DFT results

## gaseous SnH(OMe)2, name: hydridodimethoxotin
CCSD(T)//ωB97X-D3(BJ) results
remark: not checked against measurements
vertical ionization energy: 8.22 eV
adiabatic ionization energy: 7.30 eV
vertical electron affinity: 1.86 eV
adiabatic electron affinity: 2.61 eV
anion vertical detachment energy: 3.25 eV

## gaseous Mo(CO)4(PH3), name: tetracarbonyl(phosphine)molybdenum
PBE0-D3(BJ)//ωB97X-D3(BJ) results
remark: not checked against measurements
vertical ionization energy: 7.95 eV
adiabatic ionization energy: 7.71 eV
vertical electron affinity: 1.39 eV
adiabatic electron affinity: 1.60 eV
anion vertical detachment energy: 1.88 eV

## gaseous ZnMe(NMe2), name: (dimethylamido)(methyl)zinc
B2GP-PLYP-D3(BJ)//ωB97X-D3(BJ) results
remark: not checked against measurements
vertical ionization energy: 7.54 eV

## gaseous Ni(CO)(CNMe), name: carbonyl(methyl isocyanide)nickel
B2GP-PLYP-D3(BJ)//ωB97X-D3(BJ) results
remark: not checked against measurements; the double hybrid and the other functionals disagree
vertical ionization energy: 7.92 eV
adiabatic ionization energy: 7.84 eV

## gaseous CF3CF=CHF, name: (Z)-1,2,3,3,3-pentafluoropropene
r²SCAN-D4//ωB97X-D3(BJ) results
remark: this method's mean absolute error is over its lab check's limit
vertical ionization energy: 10.73 eV

## gaseous IrO2Br, name: bromodioxoiridium
r²SCAN-D4//ωB97X-D3(BJ) results
remark: not checked against measurements
vertical ionization energy: 9.97 eV
adiabatic ionization energy: 9.83 eV
vertical electron affinity: 2.00 eV
adiabatic electron affinity: 2.52 eV
anion vertical detachment energy: 2.71 eV

## gaseous TaF4(OiPr), name: tetrafluoro(isopropoxo)tantalum
B2GP-PLYP-D3(BJ)//ωB97X-D3(BJ) results
remark: not checked against measurements
vertical ionization energy: 12.00 eV
adiabatic ionization energy: 10.30 eV
adiabatic electron affinity: 0.68 eV
anion vertical detachment energy: 1.92 eV

## gaseous ZnPh, name: phenylzinc
PBE0-D3(BJ)//ωB97X-D3(BJ) results
remark: not checked against measurements
vertical ionization energy: 7.23 eV
adiabatic ionization energy: 7.10 eV
vertical electron affinity: 0.95 eV
adiabatic electron affinity: 1.09 eV
anion vertical detachment energy: 1.23 eV

## gaseous GeH2(OMe), name: dihydrido(methoxo)germanium
PBE0-D3(BJ)//ωB97X-D3(BJ) results
remark: not checked against measurements
vertical ionization energy: 8.29 eV
adiabatic ionization energy: 7.32 eV
vertical electron affinity: 0.96 eV
adiabatic electron affinity: 1.76 eV
anion vertical detachment energy: 2.46 eV

## gaseous Mo(NMe2)4, name: tetrakis(dimethylamido)molybdenum
PBE0-D3(BJ)//ωB97X-D3(BJ) results
remark: not checked against measurements
vertical ionization energy: 5.11 eV
adiabatic ionization energy: 5.09 eV

## gaseous 1,3-C4H6, name: 1,3-butadiene
ωB97M-V//ωB97X-D3(BJ) results
vertical ionization energy: 8.98 eV
adiabatic ionization energy: 8.76 eV

## gaseous Rh(Me-amd)(cod), name: (1,5-cyclooctadiene)(N,N'-dimethylacetamidinato)rhodium
PBE0-D3(BJ)//ωB97X-D3(BJ) results
remark: not checked against measurements
vertical ionization energy: 6.69 eV
adiabatic ionization energy: 6.32 eV

## gaseous MoF, name: molybdenum monofluoride
r²SCAN-D4//ωB97X-D3(BJ) results
remark: not checked against measurements
vertical ionization energy: 8.31 eV
adiabatic ionization energy: 8.26 eV
vertical electron affinity: 0.61 eV

## gaseous SiHMe(OEt), name: ethoxohydrido(methyl)silicon
B2GP-PLYP-D3(BJ)//ωB97X-D3(BJ) results
remark: not checked against measurements
vertical ionization energy: 7.46 eV
adiabatic ionization energy: 6.28 eV
vertical electron affinity: 0.27 eV
adiabatic electron affinity: 0.94 eV
anion vertical detachment energy: 1.69 eV

## gaseous OsOCl3, name: trichlorooxoosmium
B2GP-PLYP-D3(BJ)//ωB97X-D3(BJ) results
remark: not checked against measurements
vertical ionization energy: 9.25 eV
adiabatic ionization energy: 9.09 eV
vertical electron affinity: 2.83 eV
adiabatic electron affinity: 3.17 eV
anion vertical detachment energy: 3.25 eV

## gaseous CuCp(C2Me2), name: (2-butyne)(cyclopentadienyl)copper
r²SCAN-D4//ωB97X-D3(BJ) results
remark: not checked against measurements
vertical ionization energy: 6.77 eV
adiabatic ionization energy: 6.73 eV